## PbHSe in P21/c
r2SCAN shifted to the HSE06 gap + SOC results
n$_a$(589 nm): 2.68
index of refraction for c-polarized light (589 nm): 4.68
refractive index for 589 nm light polarised parallel to the b-axis: 5.12

## triclinic MgCr$_2$O$_2$(PO$_4$)$_2$ in P1
r2SCAN+U shifted to the HSE06 gap results
principal refractive index at 589 nm (axis inclined 12° to c): 1.49
index of refraction at 16° to the b-axis for a wavelength of 589 nm: 2.01
index of refraction at 39° to the a-axis for a wavelength of 589 nm: 2.04

## monoclinic Al$_2$O$_3$ in Pm
r2SCAN shifted to the HSE06 gap results
index of refraction at 37° to the a-axis for a wavelength of 589 nm: 1.60
principal refractive index at 589 nm (axis inclined 36° to c): 1.62
refractive index for 589 nm light polarised parallel to the b-axis: 1.62
experimental value: Al2O3 (sapphire, R-3c): refractive index 1.76 (single crystal, at 1000 nm, in the basal plane)

## monoclinic C$_{10}$H$_{15}$N$_3$O$_4$ in Pc
r2SCAN+rVV10 shifted to the HSE06 gap results
principal refractive index at 589 nm (axis inclined 47° to c): 1.57
refractive index for 589 nm light polarised parallel to the b-axis: 1.94
index of refraction at 34° to the a-axis for a wavelength of 589 nm: 2.49

## K2CoH5 in P4/mmm
r2SCAN shifted to the HSE06 gap results
ordinary index n$_o$ at 589 nm (E ⊥ c): 1.70
index of refraction for c-polarized light (589 nm): 1.76

## orthorhombic Rb$_2$KInSb$_2$ in Ibam
r2SCAN+rVV10 shifted to the HSE06 gap results
n$_a$(589 nm): 3.05
refractive index for 589 nm light polarised parallel to the b-axis: 3.04
index of refraction for c-polarized light (589 nm): 3.50

## orthorhombic CsPbCuF$_6$ in Imma
r2SCAN shifted to the HSE06 gap results
n$_a$(589 nm): 2.29
refractive index for 589 nm light polarised parallel to the b-axis: 1.88
index of refraction for c-polarized light (589 nm): 2.17

## Cr1 F5 Ti1 in C2/m, monoclinic
r2SCAN+U shifted to the HSE06 gap results
index of refraction at 589 nm almost perpendicular to the ab-plane: 1.50
index of refraction at 7° to the a-axis for a wavelength of 589 nm: 1.57
refractive index for 589 nm light polarised parallel to the b-axis: 1.59

## triclinic Ag$_4$CoF$_7$ in P$\bar{1}$
r2SCAN+U shifted to the HSE06 gap results
principal refractive index at 589 nm (axis inclined 44° to c): 1.89
index of refraction at 41° to the a-axis for a wavelength of 589 nm: 1.92
index of refraction at 21° to the b-axis for a wavelength of 589 nm: 2.29

## trigonal InTiTaO$_6$ in P$\bar{3}$1c
r2SCAN shifted to the HSE06 gap results
ordinary index n$_o$ at 589 nm (E ⊥ c): 2.28
index of refraction for c-polarized light (589 nm): 2.12

## rhombohedral AgAlS$_2$ in R3m
r2SCAN shifted to the HSE06 gap results
ordinary index n$_o$ at 589 nm (E ⊥ c): 2.61
index of refraction for c-polarized light (589 nm): 2.86
experimental value: AgAlS2 (chalcopyrite, I-42d): refractive index 2.3

## TlPbDyCl6 in P-31c
r2SCAN+rVV10 shifted to the HSE06 gap results
ordinary index n$_o$ at 589 nm (E ⊥ c): 1.93
index of refraction for c-polarized light (589 nm): 1.88

## monoclinic KHg$_5$Cl$_{11}$ in C2/m
r2SCAN+rVV10 shifted to the HSE06 gap results
index of refraction at 6° to the a-axis for a wavelength of 589 nm: 1.86
refractive index for 589 nm light polarised parallel to the b-axis: 1.87
index of refraction at 589 nm almost perpendicular to the ab-plane: 2.14

## monoclinic Rb$_3$AlSe$_3$ in C2/m
r2SCAN+rVV10 shifted to the HSE06 gap results
principal refractive index at 589 nm (axis inclined 32° to c): 1.97
refractive index for 589 nm light polarised parallel to the b-axis: 2.01
index of refraction at 45° to the a-axis for a wavelength of 589 nm: 2.03

## monoclinic RbCrP$_2$SeS$_6$ in C2
r2SCAN+rVV10 shifted to the HSE06 gap results
index of refraction at 589 nm for light polarized perpendicular to the ab-plane: 2.25
refractive index for 589 nm light polarised parallel to the b-axis: 2.47
n$_a$(589 nm): 2.53

## KF4 in P4/mbm
r2SCAN shifted to the HSE06 gap results
ordinary index n$_o$ at 589 nm (E ⊥ c): 1.83
index of refraction for c-polarized light (589 nm): 1.37